Calculated properties

We ran r2SCAN on Ca3Ge2As4 [No. 14] and found that its formation energy is -0.93 eV per atom.